Computed values

compound  case  functional  remark  result
O vacancy–NH complex near the amorphous SiO2/amorphous InGaZnO4 interface (model 2)  1.3 Å into the amorphous InGaZnO4 from interface 2  r²SCAN  one site in one model; the glass itself may hold the carrier; the passivant doesn't stay bonded at the defect; includes a wider rearrangement of the stack; an unsure charge correction; the same calculation in HSE06 missed its lab check  E(+4/+3) − E_V, with E_V of amorphous InGaZnO4 0.47 eV
O-deficient site (V_O) with added N close to the a-Al2O3/a-InGaZnO4 interface  0.2 Å into the amorphous InGaZnO4 from interface 1  HISS  one site in one model; a metastable level in HSE06; the same calculation in HSE06 missed its lab check  E(+1/0) − E_V, with E_V of amorphous InGaZnO4 2.41 eV
V_O near the a-HfO2/a-InGaZnO4 interface  6.5 Å into the amorphous InGaZnO4 from interface 2, at a site bonded to 1 Ga + 1 In + 1 Zn  HISS  one site in one model; a metastable level in HSE06; the same calculation in HSE06 missed its lab check  E(+1/0) − E_V, with E_V of amorphous InGaZnO4 2.27 eV